DFT results

Q: What does r2SCAN+rVV10 give for an Ir-for-Ga substitution in tetragonal ordered Ga0.5Al0.5Sb (P-4m2, #115) (ordered phase of the alloy)?
A: The Bader charge on Ir for defect charge state q = +1 is -0.66 e.

Task: estimate the r2SCAN result for an Ir-for-Si substitution in tetragonal ZrSiO4 (zirconium orthosilicate) (I41/amd, #141).
Answer: Bader charge on Ir for defect charge state q = -5 -0.12 e